Calculated properties

Mg₂OS (space group Pmmn, orthorhombic) / B1WC / theoretical smallest direct gap 4.343 eV